DFT results

dissociation of gaseous Sc(SH)3⁻ into Sc(SH)2 and SH⁻ by ωB97M-V//ωB97X-D3(BJ) (remark: not checked against measurements) → D(0 K) 3.19 eV
loss of NH2⁺ from gaseous Nb(NH2)4⁺ to leave neutral Nb(NH2)3 by ωB97M-V//ωB97X-D3(BJ) (remark: not checked against measurements) → D(0 K) 9.37 eV
bond cleavage in gaseous MoCl5(OH)⁻ yielding MoCl4(OH)⁻ and a neutral Cl atom by ωB97M-V//ωB97X-D3(BJ) (remark: not checked against measurements; far from the other functionals) → D(0 K) 1.75 eV
bond cleavage in gaseous SiH2BrI⁻ yielding SiH2I⁻ and a neutral Br atom by ωB97M-V//ωB97X-D3(BJ) (remark: not checked against measurements) → D(0 K) 2.50 eV
the gas-phase dissociation GeMeF⁺ → GeMe⁺ + F by ωB97M-V//ωB97X-D3(BJ) (remark: not checked against measurements) → D(0 K) 3.33 eV
O⁻ + ReO2Cl dissociation channel of isolated ReO3Cl⁻ by ωB97M-V//ωB97X-D3(BJ) (remark: not checked against measurements) → D(0 K) 6.28 eV
gas-phase dissociation ZnCl2(thf)⁻ → ZnCl(thf) + Cl⁻, thf: tetrahydrofuran by ωB97M-V//ωB97X-D3(BJ) (remark: not checked against measurements) → D(0 K) 1.66 eV
gas-phase dissociation AlBr3(OMe2)⁺ → AlBr3⁺ + Me2O by ωB97M-V//ωB97X-D3(BJ) (remark: not checked against measurements) → D(0 K) 2.46 eV
gas-phase dissociation Al(NEtMe2)⁺ → Al + NEtMe2⁺ by ωB97M-V//ωB97X-D3(BJ) (remark: not checked against measurements) → D(0 K) 3.84 eV
ZrO⁺ + Cl dissociation pathway of isolated ZrOCl⁺ by ωB97M-V//ωB97X-D3(BJ) (remark: not checked against measurements) → D(0 K) 4.36 eV
bond cleavage in gaseous AuI2⁻ yielding AuI⁻ and a neutral I atom by ωB97M-V//ωB97X-D3(BJ) (remark: not checked against measurements; includes a large, rough spin-orbit shift) → D(0 K) 3.87 eV
gas-phase dissociation ZrCl(NMe2)⁺ → ZrCl + NMe2⁺ by ωB97M-V//ωB97X-D3(BJ) (remark: not checked against measurements; unsure, as CCSD(T) disagrees; a ground state's spin is unsure; the ion is taken intact, though it has a lower isomer) → D(0 K) 6.65 eV
SbF2⁺ + Br dissociation pathway of isolated SbF2Br⁺ by ωB97M-V//ωB97X-D3(BJ) (remark: not checked against measurements) → D(0 K) 1.01 eV
gas-phase Te-atom loss from the Te(NH2)⁺ cation to form NH2⁺ by ωB97M-V//ωB97X-D3(BJ) (remark: not checked against measurements; a ground state's spin is unsure) → D(0 K) 5.19 eV
the gas-phase dissociation TaClBr3⁺ → TaClBr2⁺ + Br by ωB97M-V//ωB97X-D3(BJ) (remark: not checked against measurements) → D(0 K) 3.99 eV
Br⁻ + CrOBr2 dissociation channel of isolated CrOBr3⁻ by ωB97M-V//ωB97X-D3(BJ) (remark: not checked against measurements; unsure, as CCSD(T) disagrees) → D(0 K) 2.77 eV